DFT results

r2SCAN predicts that V2CoGa [P4/mmm] has a R at λ = 450 nm of 58 %, a R at λ = 550 nm of 56 %, a R at λ = 633 nm of 58 % and a R at λ = 650 nm of 58 %.